Computed values

carbon diffusion from below toward the θ-CuAl2(001) surface with Al termination (1.4 C atoms/nm², from the lowest-energy site at a depth of 2.15–5 Å to the lowest-energy site within 2.15 Å below the surface) was studied in BEEF-vdW + harmonic transition-state theory on rescaled rev-vdW-DF2 geometries and vibrations (remark: not checked against measurements), where its log10 of the rate constant in s⁻¹ (200 °C) equals 7.5, its log10 of the rate constant in s⁻¹ (300 °C) equals 8.5 and its log10 of the rate constant in s⁻¹ (400 °C) equals 9.1.
H diffusion into the Ni/Si-terminated NiSi(010) surface (axes b < a < c, the most weakly bound atom of an adsorbed layer of 10.4 H atoms/nm² (6 per cell), with the others left on the surface, from its most stable site on the surface to that up to 2.15 Å deep, no tunneling) was studied in r2SCAN+rVV10 + harmonic transition-state theory on rescaled rev-vdW-DF2 geometries and vibrations (remark: not checked against measurements), where its log10 of the rate constant in s⁻¹ (200 °C) equals 0.0, its log10 of the rate constant in s⁻¹ (300 °C) equals 2.3 and its log10 of the rate constant in s⁻¹ (400 °C) equals 3.9.
migration of the F atom deeper into Mo at its (111) surface (fluorine coverage 1.9 nm⁻², from the most favorable site on the surface to the most favorable one at most 2.15 Å beneath it) was studied in RPBE + harmonic transition-state theory on rescaled rev-vdW-DF2 geometries and vibrations (remark: not checked against measurements), where its log10 of the rate constant in s⁻¹ (200 °C) equals -49.3, its log10 of the rate constant in s⁻¹ (300 °C) equals -38.5 and its log10 of the rate constant in s⁻¹ (400 °C) equals -30.9.
The reaction Zr-O + H2 → Zr-H + H-O of one molecule with one Zr-O bond in Zr2Al2O7 glass (one reaction site selected for a low transition state, bond length 2.12 Å, 6 O on the attacked Zr, 2 Al and 1 Zr on the leaving O, angles to that bond at O of 108° and 130°) was studied in transition-state theory on r2SCAN+rVV10 (remark: not checked against measurements; a learned potential made the glass; the search is unsure in glasses with a metal; rough, as the saddle's unstable mode wasn't resolved; the attacked bond doesn't fully break; no tunnelling or back reaction), where its log10 of the rate constant in s⁻¹ (once the molecule is beside the bond, 400 °C) equals 7.4, its log10 of the rate per bond in s⁻¹ (in equilibrium with the gas at 1 bar, 400 °C) equals -2.7, its log10 of the rate constant in s⁻¹ (once the molecule is beside the bond, 900 °C) equals 9.6 and its log10 of the rate per bond in s⁻¹ (in equilibrium with the gas at 1 bar, 900 °C) equals 1.1.
migration of the O atom deeper into Ti at its (0001) surface (1.9 O atoms/nm², from the lowest-energy site within 2.15 Å below the surface to the lowest-energy site at a depth of 2.15–4.3 Å) was studied in RPBE + harmonic transition-state theory on rescaled rev-vdW-DF2 geometries and vibrations (remark: the same calculation in rev-vdW-DF2 missed its lab check; magnetic, but relaxed without spin; a lower route may have been missed), where its log10 of the rate constant in s⁻¹ (200 °C) equals -2.3, its log10 of the rate constant in s⁻¹ (300 °C) equals 0.4 and its log10 of the rate constant in s⁻¹ (400 °C) equals 2.3.
P diffusing outward at the hexagonal MoSi2(10-11) surface with Si termination (θ_P = 1.4 nm⁻², IS: lowest subsurface minimum at depth ≤ 2.15 Å, FS: lowest on-surface minimum) was studied in RPBE + harmonic transition-state theory on rescaled rev-vdW-DF2 geometries and vibrations (remark: not checked against measurements; a host atom moved far off its site; metastable, as a structure with a displaced host atom lies over 1 eV lower; the saddle leads to a state with a displaced host atom), where its log10 of the rate constant in s⁻¹ (200 °C) equals 5.6, its log10 of the rate constant in s⁻¹ (300 °C) equals 6.9 and its log10 of the rate constant in s⁻¹ (400 °C) equals 7.8.
Within transition-state theory on r2SCAN+rVV10, the reaction Si-N + HBr → Si-Br + H-N of one molecule with one Si-N bond in Si4O5N2 glass (one bond picked for low TS energy, r = 1.75 Å, attacked Si coordination: 2 O + 2 N, leaving N coordination: 3 Si (115°, 129° to the bond)) (remark: not checked against measurements; a learned potential made the glass; may be several orders of magnitude too high; the attacked bond doesn't fully break; no tunnelling or back reaction) is found to have a log10 of the rate constant in s⁻¹ (once the molecule is beside the bond, 25 °C) of 7.1 and a log10 of the rate per bond in s⁻¹ (in equilibrium with the gas at 1 bar, 25 °C) of 6.5.
Within transition-state theory on r2SCAN+rVV10, the reaction Si-C + CH3OH → Si-OCH3 + H-C of one molecule with one Si-C bond in a-SiC:H with 42 at.% H (modeled as Si40C44H60) (1.91 Å Si–C bond, the one site taken for a low TS, attacked Si neighbours 1 H and 3 C, leaving C neighbours 1 H and 3 Si, 101°, 103° and 131° to the bond) (remark: not checked against measurements; the glass is a bond-switching model; may be several orders of magnitude too high; no tunnelling or back reaction) is found to have a log10 of the rate constant in s⁻¹ (once the molecule is beside the bond, 25 °C) of -5.3 and a log10 of the rate per bond in s⁻¹ (in equilibrium with the gas at 1 bar, 25 °C) of -19.9.